Q: What does DFT-PBEsol give for TaMnFe2Co4As4 in Pm?
A: The E_f is -0.29 eV/atom.

Q: What does DFT-r2SCAN give for the (110) surface plane of AuO in P2₁/c (t_film = 14.0 Å) (remark: doubtful)?
A: The E_vac − EF is 6.41 eV.

Task: estimate the DFT-r2SCAN result for a neutral Ga vacancy defect (Vac_Ga) (next to 2 As and 2 Sb) in In₂Ga₂AsSb₃ in Amm2 (32-atom supercell, referenced to the pure elements).
Answer: energy of formation 2.51 eV

Q: What does r2SCAN+rVV10 give for the (010) surface of NbRu3Ni2Al4 in Amm2 (6.3 Å film)?
A: The calculated band gap is 0.00 eV.

Q: What does DFT-r2SCAN give for N replacing C (N_C) in YAlCO in P6₃mc (1 out of 8)?
A: The energy of substitution is -1.06 eV.

Task: estimate the DFT-PBEsol result for K2MgGeS4 in C2.
Answer: θD^el 235.2 K

Task: estimate the DFT-HSE06 result for Hf replacing Al (Hf_Al) in Pt₃Al in P4/mbm (1 out of 8).
Answer: density of states N(E) averaged over approximately EF ± 0.4 eV 0.458 states/eV per atom

Q: What does HSEsol give for a neutral H interstitial defect (Hᵢ) in La₇Ir₃ in P6₃mc (40-atom host supercell)?
A: The density of states N(E) averaged over approximately EF ± 0.4 eV is 0.834 states/eV per atom.

Task: estimate the SevenNet-l3i5 (machine-learned potential) result for the (100) surface plane of PtPb₂ in I4/mcm (t_film = 10.5 Å).
Answer: surface formation energy 0.33 J/m²

Task: estimate the DD-r2SCANH result for Co replacing Zn (Co_Zn) in wurtzite zinc oxide in P6₃mc (1 out of 24).
Answer: calculated electronic gap between occupied and empty levels 2.872 eV, total spin moment ms of the cell 3 μB and maximum atom-resolved spin moment 2.623 μB

Task: estimate the DFT-r2SCAN result for Pt₂AgS₄ in P2/m.
Answer: calculated max. energy gap near EF 0.440 eV and calculated electronic gap between occupied and empty levels 0.440 eV

Task: estimate the DFT-HSE06 result for Cs₂InBiI₆ in R3 (remark: doubtful).
Answer: mh* (harmonic average over directions) 0.128 m_e

Task: estimate the DFT-r2SCAN result for SrFeO₆I in P312 (remark: not the ground state).
Answer: atomic volume 13.9 Å³ per atom

Q: What does DFT-HSE06 give for Ge replacing Si (Ge_Si) (6-fold site) in Zr₂Ni₁₂Si₇ in P3̄ (1 out of 14)?
A: The density of states N(E) averaged over approximately EF ± 0.4 eV is 0.345 states/eV per atom.

Q: What does DFT-PBEsol give for WAlSe₄ in C2/m?
A: The atomic volume is 20.7 Å³ per atom.

Q: What does DFT-HSE06 give for Co replacing Ta (Co_Ta) in tantalum disilicide in P3₂12 (1 out of 9)?
A: The energy of substitution is 2.95 eV.

Task: estimate the DFT-HSE06 result for the (010) surface plane of Ba₃MoO₆ in C2/m (t_film = 9.1 Å) (remark: doubtful: the cells may differ in a second way, such as a distortion that only some of them made, so their differences needn't come from the stated change).
Answer: E_vac − E_VBM 5.55 eV

Task: estimate the HISS result for Ge₃Si in I4̄2d.
Answer: calculated band gap 1.31 eV

Task: estimate the DFT-HSE06 result for a (101) film of LaY2Sc2 (about 12 Å thick (on the ordered crystal's own axes), with Lu for the outermost Sc).
Answer: density of states N(E) averaged over approximately EF ± 0.2 eV 0.913 states/eV per atom

Task: estimate the DFT-r2SCAN result for In₂Al₅GaSb₂As₆ in Fmm2.
Answer: E_f -0.44 eV/atom

Q: What does DFT-HSE06 give for D1a MoNi₄?
A: The compression modulus is 245 GPa.

Task: estimate the HSE06+SOC result for TlMnSbI6 in P312.
Answer: calculated max. energy gap near EF 2.474 eV, calculated electronic gap between occupied and empty levels 2.474 eV, maximum atom-resolved spin moment 4.542 μB and maximum absolute local orbital moment 0.012 μB

Q: What does HSE06+D3(BJ) give for a sheet of VTe5 in Cmcm (2 layers)?
A: The net spin moment is 0.17 μ_B/atom.

Task: estimate the vdW-DF2 result for TiIrGa5 in P4/mmm.
Answer: density of states N(E) averaged over approximately EF ± 0.4 eV 0.480 states/eV per atom